When the aqueous reaction CH3COOH + Ge(OH)3(OGe(OH)3) → Ge(OH)3(OC(O)(CH3)) + Ge(OH)4 (undissociated molecules at 1 mol/L in pure water, no explicit solvent) is calculated with LC-ωPBE-D3(BJ)/SMD//B3LYP-D4 (remark: checked against only a few measurements), the reaction free energy at 25 °C is 6.2 kJ/mol.
We ran ωB97M-V/SMD//B3LYP-D4 on H2O + Si(OH)3(OIn(OH)2(H2O)) → Si(OH)4 + In(OH)3(H2O) (in water) (un-ionized molecules at 1 M in pure water, without explicit solvation) (remark: checked against only a few measurements) and found that its reaction free energy at 25 °C is 11.4 kJ/mol and its electronic reaction energy is 39.2 kJ/mol.
When the solution-phase reaction HF + SiF2(SiH3)2 → SiF3(SiH3) + SiH4 (solvent: water) (un-ionized molecules at 1 M in pure water, without explicit solvation) is calculated with DLPNO-CCSD(T)/CBS//B3LYP-D4 plus ωB97M-V/SMD solvation (remark: checked against only a few measurements; the continuum hydrates HF too weakly), the reaction free energy at 25 °C is -155.2 kJ/mol.
We ran DLPNO-CCSD(T)/CBS//B3LYP-D4 plus ωB97M-V/SMD solvation on the aqueous reaction H2O + H12N4O2Si4 (SMILES O[Si]1(O)N[SiH2]N[SiH2]N[SiH2]N1) → Si(OH)3(NHSiH2NHSiH2NHSiH2NH2) (un-ionized molecules at 1 M in pure water, without explicit solvation) (remark: checked against only a few measurements) and found that its reaction free energy at 25 °C is -13.2 kJ/mol.